Within PET-MAD-S 1.6 (machine-learned potential), Au2In [P63/mmc] is found to have a volume per atom of 19.1 Å³ per atom.
trigonal Ga₂BP₃ [P3m1, no. 156] was studied in r²SCAN, where its electron effective mass m* equals 0.25 m₀.
Within PBE, TiNbO4 [I-4m2] (-0.8% biaxial strain in the (001) plane) is found to have a magnetic moment of 0.11 μ_B/atom.
trigonal GeSSe [P3m1, no. 156] was studied in PBE+D3, where its K_0 equals 37 GPa.
Cd2MgSe3 [P3m1] was studied in LDA, where its elastic modulus C33 equals 87.44 GPa, its elastic modulus C44 equals 12.43 GPa, its ν (Hill average) equals 0.386, its longitudinal sound velocity v_l (polycrystalline) equals 3.943 km s⁻¹, its v_t (polycrystal) equals 1.699 km s⁻¹ and its Debye temperature from elastic wave velocities equals 191.6 K.
monoclinic Pb₃Ge₇ [Cm, no. 8] was studied in PBE, where its computed electronic band gap equals 0.00 eV.
Within LAK, TiRu3O8 [Immm] is found to have a DOS within ~0.4 eV of E_F of 0.615 states/eV per atom.
Within rigid-ion Morse (force field), cubic SrTiO3 [Pm-3m] (+1.6% uniaxial strain along [111], other dimensions held) is found to have a frequency of the lowest Γ-point optical mode (negative values denote imaginary frequencies) of 155.2 1/cm.
cubic Li₂AgPb [F-43m, no. 216] was studied in r²SCAN, where its elastic modulus C44 equals 39.34 GPa and its ν (Hill average) equals 0.311.
tetragonal ordered Hf₀.₅Zr₀.₅GeO₄ [I-4, no. 82] (+0.5% [110] uniaxial strain) was studied in PBE, where its E_strain equals 0.183 meV per atom and its uniaxial stress (tension positive) equals 1.307 GPa.
Within PBE+D3(BJ), monoclinic AlTaCl₈ [P2, no. 3] (remark: doubtful) is found to have an electron effective mass m* of 4.17 m₀.
Within PBE, orthorhombic RuPdZn₂ [Pmm2, no. 25] (+1% (010) biaxial strain) is found to have a computed electronic band gap of 0.00 eV.